Simulation summary

CoTh3Te2 in C2/m, (001) surface, no spin by r²SCAN => work function 4.46 eV
Ti4PdCu in Cmmm, (010) surface by r²SCAN => work function 4.34 eV
NTiZr2(011) in Immm, No. 71 by r²SCAN => work function 3.62 eV
Al7La2Mg(110) in P-4m2, No. 115 by r²SCAN => work function 3.86 eV
Ca2Ni3Si2 in Pmma, (001) surface, no spin by r²SCAN => work function 2.97 eV
Sc2ZrAg in P4/mmm, (110) surface by r²SCAN => work function 3.30 eV
D023 HfAl3 in I4/mmm, (116) surface by r²SCAN => work function 4.23 eV
OSc4Zr(11-3) in C2/c, No. 15 by r2SCAN+rVV10 => work function 3.06 eV
CuNb2Si2(110) in Immm, No. 71 by r²SCAN => work function 4.45 eV
NiIr2 in Immm, (110) surface, no spin by r²SCAN => work function 5.43 eV
N2TaTi(110) in P4/mmm, No. 123 by r2SCAN+rVV10 => work function 2.94 eV
Sb3Te2S2 in C2/m, (310) surface by r2SCAN+rVV10 => work function 4.34 eV
Ga2PdZr(010) in Pnma, No. 62 by r²SCAN => work function 4.38 eV
N5Sc4Ta(105) in Immm, No. 71 by r2SCAN+rVV10 => work function 2.40 eV
LaGe in Pnma, (010) surface by r²SCAN => work function 2.87 eV
BiPtSe(100) in P213, No. 198 by RPBE => work function 4.29 eV
hexagonal AsMn(10-12) by r²SCAN => work function 4.45 eV
BeN2Ti4(130) in Cmcm, No. 63 by GGA-PBEsol => work function 3.88 eV
BSn3Zr5(10-10) in P63/mcm, No. 193 by r²SCAN => work function 4.33 eV
Cu2Si3Zr2(113) in P4/nmm, No. 129 by r²SCAN => work function 4.41 eV
C15 YIr2 in Fd-3m, (331) surface by r²SCAN => work function 3.60 eV
O7Sc5(10-1) in C2/m, No. 12 by r2SCAN+rVV10 => work function 2.29 eV
GdHg3 in P63/mmc, (10-10) surface by r²SCAN => work function 3.89 eV
Al9Ir2Sr(112) in I41/amd, No. 141 by r²SCAN => work function 4.02 eV
LaPdSb2(103) in P4/nmm, No. 129 by r2SCAN+rVV10 => work function 4.02 eV
Ti9O2N4 in P-3c1, (11-22) surface by r²SCAN => work function 3.66 eV
La3Cu2 in I4/mmm, (001) surface by r²SCAN => work function 2.99 eV
IrMn2(151) in Cmmm, No. 65 by r²SCAN => work function 4.48 eV
InSeY2(10-11) in P63/mmc, No. 194 by r2SCAN+rVV10 => work function 3.40 eV
N3Y4(0001) in R-3m, No. 166 by r²SCAN => work function 4.33 eV
C2CrSc(10-12) in P63/mmc, No. 194 by r²SCAN => work function 3.58 eV
CrGe3Pr(11-20) in P63/mmc, No. 194 by r²SCAN => work function 4.24 eV